Calculated properties

| Compound | Symmetry | System | Functional | Result |
|---|---|---|---|---|
| Ca2Fe3RuGe4 | P1, No. 1 | double counting: fixed, bands: r2scan, kelvin: 600 | r2SCAN+DMFT at 600 K with a fixed double counting, paramagnetic | band gap of the paramagnetic state from DMFT 0.0 eV; largest dynamically screened local magnetic moment along a single axis in the paramagnetic phase (DMFT) 1.50 μ_B; largest equal-time local moment ⟨m_z²⟩^(1/2) from dynamical mean-field theory (DMFT) 2.19 μ_B |
| MoMnC | P21/c, No. 14 | double counting: fixed, bands: r2scan, kelvin: 600 | r2SCAN+DMFT at 600 K with a fixed double counting, paramagnetic | band gap of the paramagnetic state from DMFT 0.0 eV; largest dynamically screened local magnetic moment along a single axis in the paramagnetic phase (DMFT) 1.00 μ_B; largest equal-time local moment ⟨m_z²⟩^(1/2) from dynamical mean-field theory (DMFT) 2.21 μ_B |
| VO | Pmmn | double counting: following, bands: pbesol, kelvin: 600 | PBEsol+DMFT at 600 K, paramagnetic | band gap of the paramagnetic state from DMFT 2.2 eV; largest dynamically screened local magnetic moment along a single axis in the paramagnetic phase (DMFT) 2.86 μ_B; largest equal-time local moment ⟨m_z²⟩^(1/2) from dynamical mean-field theory (DMFT) 2.94 μ_B |
| Ca2Fe3IrGe4 | P1, No. 1 | double counting: fixed, bands: r2scan, kelvin: 600 | r2SCAN+DMFT at 600 K with a fixed double counting, paramagnetic | band gap of the paramagnetic state from DMFT 0.0 eV; largest dynamically screened local magnetic moment along a single axis in the paramagnetic phase (DMFT) 1.36 μ_B; largest equal-time local moment ⟨m_z²⟩^(1/2) from dynamical mean-field theory (DMFT) 2.13 μ_B |
| SrFe5P3 | Cmcm | double counting: fixed, bands: r2scan, kelvin: 600 | r2SCAN+DMFT at 600 K with a fixed double counting, paramagnetic | band gap of the paramagnetic state from DMFT 0.0 eV; largest dynamically screened local magnetic moment along a single axis in the paramagnetic phase (DMFT) 1.35 μ_B; largest equal-time local moment ⟨m_z²⟩^(1/2) from dynamical mean-field theory (DMFT) 2.09 μ_B |
| brezinaite (Cr3S4) | C2/m | double counting: fixed, bands: pbesol, kelvin: 600 | PBEsol+DMFT at 600 K with a fixed double counting, paramagnetic | band gap of the paramagnetic state from DMFT 0.0 eV; largest dynamically screened local magnetic moment along a single axis in the paramagnetic phase (DMFT) 3.61 μ_B; largest equal-time local moment ⟨m_z²⟩^(1/2) from dynamical mean-field theory (DMFT) 3.79 μ_B |
| MnHf2MoN2 | Pmma | double counting: following, bands: pbesol, kelvin: 600 | PBEsol+DMFT at 600 K, paramagnetic | band gap of the paramagnetic state from DMFT 0.0 eV; mass renormalisation factor within DMFT 1.63; Sommerfeld coefficient γ per formula unit from DMFT 9.5 mJ/(mol K²); local magnetic moment at long times in dynamical mean-field theory 0.85 μ_B; DMFT local moment μ_loc (instantaneous) 2.27 μ_B |
| CrTaMo4Te6 | Pm | double counting: fixed, bands: r2scan, kelvin: 600 | r2SCAN+DMFT at 600 K with a fixed double counting, paramagnetic | band gap of the paramagnetic state from DMFT 0.0 eV; local magnetic moment at long times in dynamical mean-field theory 1.48 μ_B; DMFT local moment μ_loc (instantaneous) 2.47 μ_B |
| Ti8Ta18Mn | Im-3m | double counting: fixed, bands: r2scan, kelvin: 600 | r2SCAN+DMFT at 600 K with a fixed double counting, paramagnetic | band gap of the paramagnetic state from DMFT 0.0 eV; mass renormalisation factor within DMFT 1.21; Sommerfeld coefficient γ per formula unit from DMFT 150.9 mJ/(mol K²); local magnetic moment at long times in dynamical mean-field theory 1.64 μ_B; DMFT local moment μ_loc (instantaneous) 2.53 μ_B |
| Ba8Sc2Cr4Hf5V2As2O20 | P4/mmm | double counting: following, bands: pbesol, kelvin: 600 | PBEsol+DMFT at 600 K, paramagnetic | band gap of the paramagnetic state from DMFT 0.0 eV; local magnetic moment at long times in dynamical mean-field theory 1.91 μ_B; DMFT local moment μ_loc (instantaneous) 2.74 μ_B |
| LiScMg2Cr4Si4 | P4/nmm | - | r2SCAN+DMFT at 600 K with a fixed double counting, paramagnetic | band gap of the paramagnetic state from DMFT 0.0 eV; largest equal-time local moment ⟨m_z²⟩^(1/2) from dynamical mean-field theory (DMFT) 2.24 μ_B; largest dynamically screened local magnetic moment along a single axis in the paramagnetic phase (DMFT) 1.07 μ_B |
| Ni2Pd2PtAg | P4/mmm | double counting: fixed, bands: pbesol, kelvin: 600 | PBEsol+DMFT at 600 K with a fixed double counting, paramagnetic | band gap of the paramagnetic state from DMFT 0.0 eV; mass renormalisation factor within DMFT 1.72; Sommerfeld coefficient γ per formula unit from DMFT 47.0 mJ/(mol K²); largest dynamically screened local magnetic moment along a single axis in the paramagnetic phase (DMFT) 0.43 μ_B; largest equal-time local moment ⟨m_z²⟩^(1/2) from dynamical mean-field theory (DMFT) 1.07 μ_B |
| Fe2PdAl3 | Pmmm, No. 47 | double counting: fixed, bands: pbesol, kelvin: 600 | PBEsol+DMFT at 600 K with a fixed double counting, paramagnetic | band gap of the paramagnetic state from DMFT 0.0 eV; mass renormalisation factor within DMFT 2.05; Sommerfeld coefficient γ per formula unit from DMFT 27.3 mJ/(mol K²); largest dynamically screened local magnetic moment along a single axis in the paramagnetic phase (DMFT) 0.80 μ_B; largest equal-time local moment ⟨m_z²⟩^(1/2) from dynamical mean-field theory (DMFT) 1.83 μ_B |
| YMgPd | P-62m, No. 189 | - | PBEsol+DMFT at 600 K with a fixed double counting, paramagnetic | band gap of the paramagnetic state from DMFT 0.0 eV; mass renormalisation factor within DMFT 1.00; Sommerfeld coefficient γ per formula unit from DMFT 5.2 mJ/(mol K²); largest equal-time local moment ⟨m_z²⟩^(1/2) from dynamical mean-field theory (DMFT) 0.67 μ_B; largest dynamically screened local magnetic moment along a single axis in the paramagnetic phase (DMFT) 0.01 μ_B |
| Ti6Mn6Fe3Ga2Si | C2/m, No. 12 | double counting: fixed, bands: pbesol, kelvin: 600 | PBEsol+DMFT at 600 K with a fixed double counting, paramagnetic | band gap of the paramagnetic state from DMFT 0.0 eV; mass renormalisation factor within DMFT 2.55; Sommerfeld coefficient γ per formula unit from DMFT 209.4 mJ/(mol K²); largest dynamically screened local magnetic moment along a single axis in the paramagnetic phase (DMFT) 1.49 μ_B; largest equal-time local moment ⟨m_z²⟩^(1/2) from dynamical mean-field theory (DMFT) 2.51 μ_B |
| V2Fe4Si5 | Ibam, No. 72 | u: 7.6, double counting: fixed, kelvin: 600 | PBEsol+DMFT at 600 K with U = 7.6 eV and a fixed double counting, paramagnetic | band gap of the paramagnetic state from DMFT 0.0 eV; mass renormalisation factor within DMFT 1.96; Sommerfeld coefficient γ per formula unit from DMFT 62.9 mJ/(mol K²); largest dynamically screened local magnetic moment along a single axis in the paramagnetic phase (DMFT) 0.75 μ_B; largest equal-time local moment ⟨m_z²⟩^(1/2) from dynamical mean-field theory (DMFT) 1.95 μ_B |